Computed values

Ca2OTe (P4/nmm) was studied in PBEsol, where its electron effective mass m* equals 0.33 m₀.
Na₂RbOCl (P4/mbm, #127) was studied in PBEsol, where its electron effective mass m* equals 0.35 m₀.
Within HSE06, InNaTl₂F₆ (I4/m, #87) is found to have an electron effective mass m* of 0.54 m₀.
ScIn₂YO₆ (P1, #1) was studied in optB88-vdW, where its electron effective mass m* equals 0.36 m₀.
HgCdSSe (R3m) was studied in mBJ, where its electron effective mass m* equals 0.13 m₀.
Pb2CdTeO6 (Fm-3m) was studied in mBEEF, where its electron effective mass m* equals 0.36 m₀.
K₃BrCl₂F₆ (C2/m, #12) was studied in AK13 (remark: doubtful), where its electron effective mass m* equals 3.60 m₀.
Within r2SCAN, SnCu₂MgSe₃Te (Cm, #8) (remark: doubtful: the gap is so narrow that the bands may be inverted) is found to have an electron effective mass m* of 0.06 m₀.
Within rVV10, KH₄WNS₄ (I4̄, #82) is found to have an electron effective mass m* of 0.97 m₀.
Within PBEsol, Ba₂SiS₄ (P2₁/m, #11) is found to have an electron effective mass m* of 0.90 m₀.
Within PBEsol, InZnCsBr₂Cl₄ (C2, #5) is found to have an electron effective mass m* of 0.64 m₀.
Within r2SCAN, SnCdO₃ (R3̄c, #167) is found to have an electron effective mass m* of 0.18 m₀.